Within B3PW91, Al3P2As [P3m1] (at 1 GPa) is found to have a calculated E$_{gap}$ of 2.50 eV.

Within HSE, GeTeSe [P-3m1] (on the lattice of PtTeSe) is found to have a calculated E$_{gap}$ of 0.00 eV.

Within GGA-PBEsol, Fe$_{6}$TlSn [P4/mmm] (FM) is found to have a calculated E$_{gap}$ of 0.00 eV.

NaHSe [P2$_{1}$/m] was studied in HSE, where its calculated E$_{gap}$ equals 3.51 eV.